Simulation summary

(101) surface of α-cristobalite SiO2 with 4.9 Q³ silanols per nm², reaction O-Zr(NEtMe)2(OH)* + H2O → O-Zr(NEtMe)(OH)2* + HNEtMe (co-reactant's ligand exchange; following O-H* + Zr(NEtMe)4 → O-Zr(NEtMe)3* + HNEtMe and then O-Zr(NEtMe)3* + H2O → O-Zr(NEtMe)2(OH)* + HNEtMe; the grafted Zr is bonded to one O and one OH of the surface), 1.63 nm² cell; transition-state theory on HSE06-D3(BJ)//r2SCAN+rVV10 with a ωB97M-V cluster correction (remark: r2SCAN+rVV10 missed its lab check on barriers); base-10 logarithm of the forward reaction rate (s⁻¹ per vacant site) for the gaseous reactant at 1 Torr and 300 °C 4.8; base-10 logarithm of the forward reaction rate (s⁻¹ per vacant site) for the gaseous reactant at 1 Torr and 400 °C 4.3; lg(k/s⁻¹) for passage over the barrier from the adsorbed state at 100 °C 7.8; lg(k/s⁻¹) for passage over the barrier from the adsorbed state at 200 °C 8.7; lg(k/s⁻¹) for passage over the barrier from the adsorbed state at 300 °C 9.2; lg(k/s⁻¹) for passage over the barrier from the adsorbed state at 400 °C 9.6